First-principles data

C6H12N3OP in R3m (under 4 GPa pressure) was studied in r2SCAN+D3(BJ), where its theoretical band gap equals 4.4 eV. Within r2SCANh, PbIn2SnO6 in R-3 (under 6 GPa pressure) is found to have a theoretical band gap of 3.0 eV. Within DFT-PBEsol, Ba3SiS4O in R3m (under 2 GPa pressure) is found to have a theoretical band gap of 2.7 eV. Mn2CoInN in P4/mmm ((001)-plane biaxial strain: -2%) was studied in DFT-PBEsol, where its theoretical band gap equals 0.0 eV. CF5NS2 in P-1 (+1% biaxial strain in the (100) plane) was studied in HSE06+D3, where its theoretical band gap equals 4.8 eV. C2H8MgN2O4Te2 in P2_1/c (under 8 GPa pressure) was studied in DFT (LDA), where its theoretical band gap equals 2.2 eV. PtPd2Sn in P4/mmm was studied in DFT-r2SCAN, where its theoretical band gap equals 0.0 eV. PtTi in P2_13 (at the lattice parameters of PtAl) was studied in DFT-PBEsol, where its theoretical band gap equals 0.0 eV. Hf3Zr2VN6 in P3m1 was studied in HISS, where its theoretical band gap equals 0.0 eV. ordered Rb2Al2.5In0.5 in Imm2 was studied in DFT-PBEsol, where its theoretical band gap equals 0.0 eV. Within DFT-HSE06, MgRuIn in Amm2 ((001)-plane biaxial strain: -2.4%) is found to have a theoretical band gap of 0.0 eV. Within DFT-PBEsol, ordered ScTe0.5Se0.5 in R3m (R3m atomic arrangement with 55% mixed pairs) is found to have a theoretical band gap of 0.0 eV. TlOBr in Pmmn (at the lattice parameters of TlOCl) was studied in PBEsol+D3(BJ), where its theoretical band gap equals 0.6 eV. CuCdSn4O6 in Pm was studied in DFT-HSE06 (remark: doubtful: a missing or small moment may come from starting with too little spin, or none), where its theoretical band gap equals 0.0 eV. Within r2SCANh, magnesium sesquicarbide (Mg2C3) in Pnnm (+2% biaxial (001) strain at constant perpendicular cell length) is found to have a theoretical band gap of 2.4 eV. Within HSE12, Ag8In3Sn in R3m (+2% [0001] uniaxial strain) is found to have a theoretical band gap of 0.0 eV.